{"compound": "AgPd6Zr", "space_group": "P4/mmm, #123", "method": "r2SCAN", "electrons per atom (filled shells, Zr 4d)": 2.7, "band centre from the Fermi level (filled shells, Zr 4d) [eV]": -3.04, "electrons per atom (filled shells, Pd 4d)": 9.3, "band centre from the Fermi level (filled shells, Pd 4d) [eV]": -2.58, "electrons per atom (filled shells, Ag 4d)": 9.8, "band centre from the Fermi level (filled shells, Ag 4d) [eV]": -4.19}
{"compound": "Au3AgPd6", "space_group": "P2_1/m, #11", "method": "r2SCAN", "electrons per atom (filled shells, Pd 4d)": 9.4, "band centre from the Fermi level (filled shells, Pd 4d) [eV]": -2.05, "electrons per atom (filled shells, Ag 4d)": 9.8, "band centre from the Fermi level (filled shells, Ag 4d) [eV]": -4.14, "electrons per atom (filled shells, Au 5d)": 9.7, "band centre from the Fermi level (filled shells, Au 5d) [eV]": -3.86}
{"compound": "Ca3MgCu3", "space_group": "Cmcm", "method": "r2SCAN", "electrons per atom (filled shells, Cu 3d)": 9.9, "band centre from the Fermi level (filled shells, Cu 3d) [eV]": -3.02}
{"compound": "Sr4MgFe3O12", "space_group": "Im-3m", "method": "r2SCAN+U", "electrons per atom (filled shells, Fe 3d)": 5.6, "band centre from the Fermi level (filled shells, Fe 3d) [eV]": -5.63, "electrons per atom (filled shells, O 2p)": 5.1, "band centre from the Fermi level (filled shells, O 2p) [eV]": -2.28}
{"compound": "MoVTe4", "space_group": "Cm, #8", "method": "r2SCAN+rVV10", "electrons per atom (filled shells, Te 5p)": 4.1, "band centre from the Fermi level (filled shells, Te 5p) [eV]": -3.11}
{"compound": "B2 NiMn", "method": "r2SCAN", "electrons per atom (filled shells, Mn 3d)": 5.6, "band centre from the Fermi level (filled shells, Mn 3d) [eV]": -3.10, "electrons per atom (filled shells, Ni 3d)": 8.8, "band centre from the Fermi level (filled shells, Ni 3d) [eV]": -2.92}
{"compound": "C7H8BiBr3Te", "space_group": "P21/c", "method": "r2SCAN+rVV10", "electrons per atom (filled shells, Bi 6s)": 2.0, "band centre from the valence band top (filled shells, Bi 6s) [eV]": -9.69, "electrons per atom (filled shells, Bi 6p)": 2.2, "electrons per atom (filled shells, C 2p)": 3.2, "electrons per atom (filled shells, H 1s)": 0.7, "band centre from the valence band top (filled shells, H 1s) [eV]": -5.38}
{"compound": "Y8AsP4S3", "space_group": "R-3m", "method": "r2SCAN", "electrons per atom (filled shells, Y 4d)": 2.0, "electrons per atom (filled shells, As 4s)": 1.5, "band centre from the Fermi level (filled shells, As 4s) [eV]": -11.28, "electrons per atom (filled shells, As 4p)": 4.0, "band centre from the Fermi level (filled shells, As 4p) [eV]": -3.08, "electrons per atom (filled shells, P 3p)": 4.0}
{"compound": "C7H2F5NO", "space_group": "P2_1/c, #14", "method": "r2SCAN+rVV10", "electrons per atom (filled shells, C 2p)": 2.3, "band centre from the valence band top (filled shells, C 2p) [eV]": -5.74, "electrons per atom (filled shells, H 1s)": 0.5, "band centre from the valence band top (filled shells, H 1s) [eV]": -7.46, "electrons per atom (filled shells, O 2p)": 4.7, "band centre from the valence band top (filled shells, O 2p) [eV]": -2.61}
{"compound": "ZnMnTe2", "space_group": "R3m", "method": "r2SCAN+rVV10", "electrons per atom (filled shells, Zn 3d)": 10, "band centre from the valence band top (filled shells, Zn 3d) [eV]": -6.90, "electrons per atom (filled shells, Mn 3d)": 5.4, "band centre from the valence band top (filled shells, Mn 3d) [eV]": -3.01, "electrons per atom (filled shells, Te 5s)": 1.9, "band centre from the valence band top (filled shells, Te 5s) [eV]": -11.01}
{"compound": "Ni4LaP12", "space_group": "Im-3, #204", "method": "r2SCAN", "electrons per atom (filled shells, P 3p)": 3.4, "band centre from the Fermi level (filled shells, P 3p) [eV]": -5.21}
{"compound": "La2ScAg", "space_group": "Imm2", "method": "r2SCAN", "electrons per atom (filled shells, La 5d)": 2.5, "band centre from the Fermi level (filled shells, La 5d) [eV]": -1.05, "electrons per atom (filled shells, La 4f)": 0.1, "band centre from the Fermi level (filled shells, La 4f) [eV]": -0.69, "electrons per atom (filled shells, Sc 3d)": 1.6, "band centre from the Fermi level (filled shells, Sc 3d) [eV]": -0.81}
{"compound": "Pd2CuBaF8", "space_group": "P-1, #2", "method": "r2SCAN+U", "electrons per atom (filled shells, Ba 5p)": 5.9, "band centre from the valence band top (filled shells, Ba 5p) [eV]": -11.03, "electrons per atom (filled shells, Cu 3d)": 9.1, "band centre from the valence band top (filled shells, Cu 3d) [eV]": -4.01, "electrons per atom (filled shells, Pd 4d)": 8.4, "band centre from the valence band top (filled shells, Pd 4d) [eV]": -1.30}
{"compound": "Pt7HfGe2", "space_group": "I4/mmm, #139", "method": "r2SCAN", "electrons per atom (filled shells, Ge 4p)": 2.8, "band centre from the Fermi level (filled shells, Ge 4p) [eV]": -5.17}
{"compound": "KAgAl2Cl8", "space_group": "R-3", "method": "r2SCAN+rVV10", "electrons per atom (filled shells, K 3p)": 6.0, "band centre from the valence band top (filled shells, K 3p) [eV]": -12.44, "electrons per atom (filled shells, Ag 4d)": 9.9, "band centre from the valence band top (filled shells, Ag 4d) [eV]": -1.25, "electrons per atom (filled shells, Al 3p)": 1.5, "electrons per atom (filled shells, Cl 3p)": 5.5}
{"compound": "Ni4Co2Sc", "space_group": "I4/mmm, #139", "method": "r2SCAN", "electrons per atom (filled shells, Sc 3d)": 2.0, "band centre from the Fermi level (filled shells, Sc 3d) [eV]": -2.64, "electrons per atom (filled shells, Co 3d)": 7.7, "band centre from the Fermi level (filled shells, Co 3d) [eV]": -3.08, "electrons per atom (filled shells, Ni 3d)": 8.9, "band centre from the Fermi level (filled shells, Ni 3d) [eV]": -2.15}